Computed values

optB88-vdW//rev-vdW-DF2 run on NiSi(010) surface step CH3CH(ad) → CH3C(ad) + H(ad) (Ni/Si-terminated, cell edges b < a < c) (remark: the same calculation in rev-vdW-DF2 missed its lab check) finished: activation barrier from the adsorbed reactant = 0.90 eV
optB88-vdW//rev-vdW-DF2 run on the reaction Ru(dmpd)2* → Ru(CH3C(CH2)CHC(CH2)CH2)(dmpd)* + H* on Ru(10-15) precovered with 5.9 CO per nm², 1.69 nm² cell, dmpd: 2,4-dimethylpentadienyl (remark: the same calculation in rev-vdW-DF2 missed its lab check on clean surfaces' barriers) finished: activation barrier from the adsorbed reactant = 0.41 eV
optB88-vdW//rev-vdW-DF2 run on elementary step *Si(CH3)3(OC(CH3)(CHC(CH3)(O))) → *Si(CH3)2(OC(CH3)(CHC(CH3)(O))) + *CH3 over Cu(111) (remark: the same calculation in rev-vdW-DF2 missed its lab check) finished: activation barrier from the adsorbed reactant = 1.84 eV, energy of the transition state relative to the gas-phase reactant = 0.59 eV
RPBE//rev-vdW-DF2 run on elementary step RhH(CO)4* + * → Rh(CO)4* + H* on Rh(111) (remark: a bond is so stretched that an adsorbate may be little more than its pieces; it probably has a faster way to split) finished: activation barrier from the adsorbed reactant = 0.05 eV
optB88-vdW//rev-vdW-DF2 run on elementary step CCCHO* + * → CHCC* + O* on Ir(100) (remark: the same calculation in rev-vdW-DF2 missed its lab check) finished: activation barrier from the adsorbed reactant = 0.83 eV
RPBE//rev-vdW-DF2 run on reaction MoH2Cp2* → MoH2(Cp)* + (Cp)* on Mo(110) precovered with 1.1 (Cp) per nm², 1.75 nm² cell (remark: an adsorbate's ring lies on the surface, and has nearly left its metal; it may split as it lands) finished: activation barrier from the adsorbed reactant = 0.10 eV
r²SCAN+rVV10//rev-vdW-DF2 run on Ni(CH2CHCH2)2* dissociation to Ni(CH2CHCH2)(CH2CCH2)* + H* on the (111) face of Si-terminated NiSi2 carrying 2.6 N(CH3)2 per nm², 1.15 nm² cell (remark: the same calculation in rev-vdW-DF2 missed its lab check on clean surfaces' barriers; the barrier may be too low, as DFT didn't follow the whole path) finished: activation barrier from the adsorbed reactant = 1.63 eV, energy of the transition state relative to the gas-phase reactant = -0.73 eV, energy of the transition state less that on the clean surface, both relative to the gas = 0.95 eV
rev-vdW-DF2 run on bond-breaking step that turns adsorbed CH3C(CH)OH into adsorbed CH3C(CH)O plus hydrogen adatom on Co/Si-terminated CoSi2(110) (remark: this method missed its lab check) finished: activation barrier from the adsorbed reactant = 0.42 eV
RPBE//rev-vdW-DF2 run on surface reaction SiBrI2(a) → SiI2(a) + Br(a) on the Si termination of HfSi(210) (unit cell axes b < c < a) (remark: the saddle is mainly another motion than the bond's breaking; further bonds break past the saddle) finished: activation barrier from the adsorbed reactant = 0.08 eV
rev-vdW-DF2 run on the reaction WOCl4* → WCl4* + O* on Si-terminated tetragonal WSi2(112) precovered with 3.2 N(CH3)2 per nm², 1.24 nm² cell (remark: this method missed its lab check on clean surfaces' barriers; the barrier may be far too high, as the path may not begin at the reactant's lowest pose; the surface itself rearranges; the path may rise further; only an estimate, as no saddle converged) finished: activation barrier from the adsorbed reactant = 1.54 eV
r²SCAN+rVV10//rev-vdW-DF2 run on the reaction Zr(CH3CH(CH2)CH3)I3* → ZrI3* + CH3CH(CH2)CH3* on Al-terminated D023-ZrAl3(110) (remark: the same calculation in rev-vdW-DF2 missed its lab check; close to its periodic image, so may depend on the cell's size) finished: activation barrier from the adsorbed reactant = 0.71 eV
rev-vdW-DF2 run on reaction Si(CH3)3(OCH(CH2N(CH3)2)(CH3))* → Si(CH3)2(OCH(CH2N(CH3)2)(CH3))* + CH3* on Ni(111) (remark: this method missed its lab check) finished: activation barrier from the adsorbed reactant = 1.77 eV, energy of the transition state relative to the gas-phase reactant = 0.32 eV
optB88-vdW//rev-vdW-DF2 run on Ni(PF3)4* → Ni(PF3)3* + PF3* over NiAl(110) terminated by Al and Ni, CH3 precoverage 7.3 nm⁻², 1.64 nm² cell (remark: the same calculation in rev-vdW-DF2 missed its lab check on clean surfaces' barriers) finished: activation barrier from the adsorbed reactant = 1.26 eV, energy of the transition state relative to the gas-phase reactant = 0.56 eV, energy of the transition state less that on the clean surface, both relative to the gas = -0.01 eV
rev-vdW-DF2 run on the reaction Ta(CH3)3Cl2* → Ta(CH3)3Cl* + Cl* on Si-terminated TaSi2(10-12) precovered with 6.5 CH3 per nm², 1.53 nm² cell (remark: this method missed its lab check on clean surfaces' barriers; the surface itself rearranges; the saddle has no imaginary mode on a rigid slab; the layer rearranges into a higher form than its reference, and a lower one may exist) finished: activation barrier from the adsorbed reactant = 1.79 eV
rev-vdW-DF2 run on reaction Hf(NH2)Cp2Cl* → HfCp2(NH)Cl* + H* on Hf/N-terminated HfN(100) (remark: this method missed its lab check) finished: activation barrier from the adsorbed reactant = 1.47 eV
RPBE//rev-vdW-DF2 run on reaction Ti(CH3)2Cp2* → Ti(cyclo[CCHCHCHCH])(CH3)2(Cp)* + H* on Si-terminated C54-TiSi2(111) precovered with 7.7 CH3 per nm², 1.82 nm² cell (remark: the surface itself rearranges; the reactant is unbound in this method, so this means little) finished: activation barrier from the adsorbed reactant = 3.72 eV
r²SCAN+rVV10//rev-vdW-DF2 run on the reaction OH* → H* + O* on Al/Cu-terminated η2-CuAl(001) (axes b < c < a) (remark: the same calculation in rev-vdW-DF2 missed its lab check) finished: activation barrier from the adsorbed reactant = 1.04 eV
r²SCAN+rVV10//rev-vdW-DF2 run on surface reaction RuCl2(CO)3_ad → RuCl(CO)3_ad + Cl_ad on Al-terminated RuAl(100) in the presence of 13.0 coadsorbed H per nm², 1.07 nm² cell (remark: the same calculation in rev-vdW-DF2 missed its lab check on clean surfaces' barriers; the layer rearranges into a higher form than its reference, and a lower one may exist; it may split as it lands) finished: activation barrier from the adsorbed reactant = 0.48 eV
RPBE//rev-vdW-DF2 run on the reaction Al(CH3)3* → Al(CH3)2* + CH3* on Al/Co-terminated CoAl(110) precovered with 6.6 Cl per nm², 0.91 nm² cell (remark: the saddle has no imaginary mode on a rigid slab; the layer rearranges into a higher form than its reference, and a lower one may exist; DFT didn't follow the whole path; the reactant is unbound in this method, so this means little) finished: activation barrier from the adsorbed reactant = 1.13 eV
r²SCAN+rVV10//rev-vdW-DF2 run on SiH3N(C(CH3)(NCH3))(CH3)* → SiH2N(C(CH3)(NCH3))(CH3)* + H* step on ScSi(010) (Sc/Si termination, axes c < a < b) (remark: the same calculation in rev-vdW-DF2 missed its lab check; it probably has a faster way to split) finished: activation barrier from the adsorbed reactant = 0.37 eV, energy of the transition state relative to the gas-phase reactant = -2.12 eV
RPBE//rev-vdW-DF2 run on reaction RhCl(CO)2* → RhCl(CO)* + CO* on Si-terminated MnP-type RhSi(011) (axes b < a < c) precovered with 20.2 Rh per nm², 1.58 nm² cell (remark: the surface itself rearranges; an adsorbed state may be short-lived; it may split as it lands) finished: activation barrier from the adsorbed reactant = 0.13 eV
RPBE//rev-vdW-DF2 run on the reaction SiH2F* → SiHF* + H* on Pt(111) (remark: the saddle is mainly another motion than the bond's breaking) finished: activation barrier from the adsorbed reactant = 0.04 eV
optB88-vdW//rev-vdW-DF2 run on adsorbed SiCl4 → adsorbed SiCl3 + adsorbed Cl on Co/Si-terminated CoSi(100) bearing 2.6 acac ligands per nm², 1.56 nm² cell, acac: acetylacetonate (remark: the same calculation in rev-vdW-DF2 missed its lab check on clean surfaces' barriers) finished: activation barrier from the adsorbed reactant = 1.39 eV, energy of the transition state relative to the gas-phase reactant = 0.78 eV